First-principles data

formula; space group; system; functional; remark; result
Mo(110) surface with a 1/2 ML (2×1) oxygen overlayer in threefold sites; -; "surface Mo atom (bonded to 2 O and 10 Mo, and to O of the adsorbate; 1.1 Å below the adsorbate-free surface's top heavy atom; Mo-O 2.04 to 2.07 Å, Mo-Mo 2.60 to 3.16 Å, Mo-adsorbate O 2.34 Å; one of 2 alike) beside reacted hexafluoroacetylacetone (enol) (split into C5HF6O2 (on Mo) and H (on O)), adsorbate coverage of 0.89 per nm²"; r²SCAN on r²SCAN+rVV10 geometries; other products may be lower; "ground-state Bader charge of Mo 0.77 e; final-state Bader charge of Mo, including the core-hole charge 0.30 e"
bare monoclinic HfO2(-111); -; Mo atom (bonded to 2 O and 2 Cl, and to 2 O of the surface) of intact adsorbed MoO2Cl2, coverage 0.76 per nm²; r²SCAN on r²SCAN+rVV10 geometries; -; ground-state Bader charge of Mo 2.59 e
bare Ir(111); -; "Mo atom (in ClMoO2; bonded to 2 O and Cl, and to Ir of the surface) of the adsorbed product of the step MoO2Cl2 → MoO2Cl* + Cl*, coverage 0.98 per nm²"; r²SCAN on r²SCAN+rVV10 geometries; the product may have lower forms; "ground-state Bader charge of Mo 2.00 e; final-state Bader charge of Mo, including the core-hole charge 1.55 e; adsorbate's uptake of Bader electrons in response to core ionisation (overstates the charge transfer) 1.17"
CoSi2; Fm-3m; vacancy-mediated molybdenum diffusion, occupying the Co lattice site, associated with a missing Co atom; DFT (r2SCAN); a structure wasn't relaxed in its final electronic state; "Q_Bader(Mo), lowest-energy state 0.18 e; local magnetic moment on Mo in the most stable configuration 0.0 μ_B; defect relaxation volume in the ground state 6.6 Å3; shortest Mo-Si distance in the lowest-energy state 2.41 Å; shortest Mo-Co distance in the lowest-energy state 2.65 Å"
bare Ru(0001) surface; -; "Mo atom (in C12H10Mo; bonded to 10 C, and to 2 Ru of the surface) of reacted Mo(C6H6)2 (split into C12H10Mo (on Ru) and 2 × H (on Ru)), adsorbate coverage of 0.99 per nm²"; r²SCAN on r²SCAN+rVV10 geometries; other products may be lower; "ground-state Bader charge of Mo 1.15 e; final-state Bader charge of Mo, including the core-hole charge 0.77 e; adsorbate's uptake of Bader electrons in response to core ionisation (overstates the charge transfer) 1.03"
single Mo atom on freestanding monolayer 1H-TaS2 with an O_S substitutional defect in the upper face; -; initial adsorption site, atom arriving from below; rev-vdW-DF2; -; "Bader charge on the Mo atom 0.71 e; Hirshfeld spin population of Mo, N↑ − N↓ 0.00 μ_B; total spin magnetic moment 0 μ_B; closest Mo–S distance 2.24 Å; closest Mo–Ta distance 2.64 Å"
hydroxylated anatase TiO2(001) slab with 4.7 terminally bound OH per nm² of surface; -; "Mo atom (in ClMoO2; bonded to 2 O and Cl, and to 2 O of the surface) of the adsorbed product of the step O-H* + MoO2Cl2 → O-MoO2Cl* + HCl, adsorbate coverage of 0.78 per nm²"; r²SCAN on r²SCAN+rVV10 geometries; "the real surface's full reconstruction is left out; the product may have lower forms"; ground-state Bader charge of Mo 2.62 e
an extra Mo atom in organosilicate glass (SiCOH) with one methyl group to three Si; -; charge +1, mean over cells; DFT (r2SCAN); the glass is a bond-switching model; "Bader charge of Mo at the start of migration 0.88 e; total magnetization at the starting point of the migration path 5 μ_B; distance from Mo to its nearest atom at the start of migration 2.24 Å; strain energy of the glass in the initial state of migration 0.50 eV"